According to DFT-r2SCAN, Sb substituting for Cd in CsCdBr3 (P63/mmc) (1 in 6) has a substitution energy of 3.1 eV.

According to DFT-PBEsol, Al₆GaInB₄As₁₂ (P1, #1) has a computed band gap of 0.4 eV.

At the HSE06@PBE level, α-alumina shows a computed band gap of 7.9 eV. Experiment gives Al2O3 (R-3c) a band gap of 8.8 eV (α, direct).

At the MACE-MPA-0+D3(BJ) (machine-learned potential) level, Al substituting for Si (6-fold site) in γ-Si3N4 (Fd-3m) (1 in 12) shows a substitution energy of -0.3 eV.